- amorphous InGaZnO4 of low density (5.53 g/cm³), In atom (bonded to 5 O; 2.67 Å from the defect) at interstitial H (charge +1; as a hydroxyl; nearest metals Ga at 2.4 Å, Ga at 2.5 Å, In at 2.7 Å, Ga at 2.8 Å and In at 3.5 Å): LAK on r2SCAN geometries (remark: such values missed their lab check, which had only other elements; a learned potential made the glass) indium-115 quadrupolar coupling C_Q 280 MHz
- α-cristobalite SiO$_2$(101) with a single-silanol density of 4.9 nm⁻², reaction O-H* + TiBr4 → O-TiBr3* + HBr (first ligand exchange), cell area 1.63 nm²: transition-state theory on rev-vdW-DF2//r2SCAN+rVV10 (remark: r2SCAN+rVV10 missed its lab check on barriers) log10 of the gas-surface reaction rate per available site (s⁻¹) at a reactant partial pressure of 1 Torr and 100 °C 0.1, log10 of the gas-surface reaction rate per available site (s⁻¹) at a reactant partial pressure of 1 Torr and 200 °C 0.0, log10 of the gas-surface reaction rate per available site (s⁻¹) at a reactant partial pressure of 1 Torr and 300 °C -0.1, log10 of the gas-surface reaction rate per available site (s⁻¹) at a reactant partial pressure of 1 Torr and 400 °C -0.1, decadic logarithm of the unimolecular rate constant (s⁻¹) for reaction of the adsorbed complex at 100 °C 5.5, decadic logarithm of the unimolecular rate constant (s⁻¹) for reaction of the adsorbed complex at 200 °C 6.9